{"formula": "Ga6P2As3Sb", "sg": "Pmm2", "case": "Mg substituting for Ga (site 1 of 4), 1 in 12", "xc": "PET-MAD-S 1.6 (machine-learned potential)", "substitution energy [eV]": 0.24}
{"formula": "GaAgSeTe", "sg": "I212121", "case": "P_Te defect, site fraction 1/8", "xc": "r2SCAN+D3(BJ)-ATM", "substitution energy [eV]": 1.03}
{"formula": "Zr6CN", "sg": "P-31c", "case": "B substituting for N, 1 in 4", "xc": "DFT-r2SCAN", "substitution energy [eV]": 3.55}
{"formula": "La3Ir8In", "sg": "R3m", "case": "Ga substituting for In, 1 in 4", "xc": "DFT-HSE06", "substitution energy [eV]": -0.07}
{"formula": "antiperovskite Cu3PdN", "case": "S_N defect, site fraction 1/8", "xc": "DFT-r2SCAN", "substitution energy [eV]": 1.15}
{"formula": "RhLaBa2O6", "sg": "Fm-3m", "case": "Cl_O defect, site fraction 1/18", "xc": "DFT-PBEsol", "substitution energy [eV]": 0.94}
{"formula": "AlInZnZr", "sg": "Pmmm", "case": "Ag_In defect, site fraction 1/8", "xc": "MACE-MPA-0 (machine-learned potential)", "substitution energy [eV]": 0.02}
{"formula": "BaCu4As2", "sg": "R-3m", "case": "Si substituting for As, 1 in 8", "xc": "BEEF-vdW", "remark": "doubtful: it includes the strain energy of another functional's geometry", "substitution energy [eV]": 0.53}
{"formula": "A15 W", "case": "Ta_W defect (12-fold site), site fraction 1/32", "xc": "AM05", "remark": "doubtful: it includes the strain energy of another functional's geometry", "substitution energy [eV]": 0.14}
{"formula": "In7NP6", "sg": "Cm", "case": "Sb_P defect (site 3 of 3), site fraction 1/12", "xc": "PET-OMat-S (machine-learned potential)", "substitution energy [eV]": 0.62}
{"formula": "Al2NiSr", "sg": "Cmcm", "case": "Tl_Al defect, site fraction 1/16", "xc": "DFT-HSE06", "substitution energy [eV]": 0.71}
{"formula": "Si2GeSn", "sg": "Pmm2", "case": "As substituting for Sn (next to 2 Ge and 2 Sn), 1 in 8", "xc": "DFT-r2SCAN", "substitution energy [eV]": 0.00}